Within HSE06+D3, tetragonal barium hexafluorophosphate [P-4m2, tetragonal] is found to have a calculated energy band gap of 10.09 eV.
Within HSE06 hybrid DFT, monoclinic AcSBr [P21/c, monoclinic] is found to have a calculated energy band gap of 4.12 eV.
Within r2SCAN meta-GGA, tetragonal Ti11Mo5N15 [P4mm, tetragonal] is found to have a calculated energy band gap of 0.00 eV.
Within DD-r²SCANH with spin-orbit coupling, triclinic Li3CuMgBeAl4Se2S8 [P1, triclinic] is found to have a calculated energy band gap of 4.86 eV.
monoclinic Cs2TeBrClF4 [C2/c, monoclinic] was studied in HSE06 hybrid DFT, where its calculated energy band gap equals 4.83 eV.
Within G0W0 with spin-orbit coupling, KMg2HTe2 [P4/mmm] is found to have a calculated energy band gap of 3.34 eV.
rhombohedral NaLiIn2Te4 [R-3m, rhombohedral] was studied in r²SCAN+rVV10, where its calculated energy band gap equals 0.15 eV.
Within r²SCAN+rVV10, tetragonal In4TiO4 [I-4, tetragonal] is found to have a calculated energy band gap of 0.00 eV.